Crystal; Space group; Case; Theory; Remark; Result
c-BN; -; Ni atom occupying a B lattice site; DD-RSH-CAM; -; "d_min(Ni–N), q = +1 1.77 Å; Δr(Ni) from the lattice site, q = +1 0.00 Å; d_min(Ni–N), q = 0 1.77 Å; Δr(Ni) from the lattice site, q = 0 0.00 Å; d_min(Ni–N), q = -1 1.81 Å; Δr(Ni) from the lattice site, q = -1 0.07 Å"
bare C54-TiSi2(001); -; "F atom (bonded to C; F-C 1.30 Å) of intact adsorbed hexafluorobutadiene, coverage 0.64 per nm²"; PBEsol ΔSCF on r2SCAN+rVV10 geometries; "not checked against measurements; the thin slab distorts; the surface is metastable, as it has a lower form; at best metastable, as a reacted form is lower; a charge-transfer final state, so the main line may lie higher"; core-level shift (CLS) of F 1s, after addition of the surface's pre-adsorption work function, with respect to F bonded to C and 1.31 Å from its heavy neighbour in the free C₄F₆ molecule -1.91 eV
the gas-phase dissociative ionization e⁻ + PCl2(NEt2) → PCl2⁺ + NEt2 + 2 e⁻; -; -; B2GP-PLYP-D3(BJ)//ωB97X-D3(BJ); not checked against measurements; thermodynamic threshold energy at 0 K 11.69 eV
OH-terminated α-cristobalite SiO₂(101), 4.9 single SiOH/nm²; -; "reaction O-TaCl4* + BH3 → O-TaHCl3* + BH2Cl (ligand swap with a co-reactant; following O-H* + TaCl5 → O-TaCl4* + HCl; the grafted Ta is bonded to one O and one OH of the surface), surface cell area 1.63 nm²"; r2SCAN+rVV10; -; "ZPE correction to the adsorption energy of the unreacted adsorbed state 0.15 eV; zero-point vibrational contribution to the energy of reaction, from isolated reactants to isolated products 0.01 eV"
ferroelectric LiNbO₃; R3c; Si at an interstitial site; r2SCAN with HSE06 band edges; "a lower state may be missing; the guest may have taken a host atom's site; a further charge may be stable"; highest stable charge state 4 e
wurtzite-type GaN with lanthanum substituted on 16.7% of the cation sites; -; (0001) film, -1% biaxial strain, one Ga₄₀La₈N₄₈ SQS; r2SCAN+rVV10; not checked against measurements; electromechanical coupling factor kt² 1.6 %
amorphous Al2O3 on amorphous SiO2; -; "Al atom (bonded to 1 H at 1.62 Å, 3 O at 1.77 to 2.10 Å and 1 Si at 2.43 Å; bonded to the added H; 2.1 Å into the amorphous Al2O3 from the interface) at an O vacancy with added H (charge -1; 1.2 Å into the amorphous Al2O3 from the interface) in a stack"; HSE06 ΔSCF; "atoms' shifts narrowly missed their lab check; one small model of the interface; atoms move off their sites; the frozen core made Al's shifts 12% off in test molecules"; Al 2p chemical shift from the average binding energy in the bulk-like region of the amorphous Al₂O₃ in the absence of the defect -1.73 eV
a free-standing (100) film of 8 cation layers cut from tetragonal (P42/nmc) Hf0.5Zr0.5O2; -; indexed on a 3.6 × 3.6 × 5.2 Å cell, Hf and Zr in alternate planes, with 2 × (O replaced by 2 F) on each face per 37 Å² cell; r2SCAN+rVV10; "not checked against measurements; it may have no barrier to the lower form; only metastable"; "surface energy γ (mean of both faces, relative to the crystal and free HF and H2O at 0 K) -0.29 J/m^2; E_form referenced to monoclinic P21/c bulk and free molecular HF and H₂O at 0 K 11.0 meV per cation; E − E_min (E_min: lowest energy found for this film) 42 meV per cation; absolute difference in E_vac between the top and bottom surfaces 0.00 eV"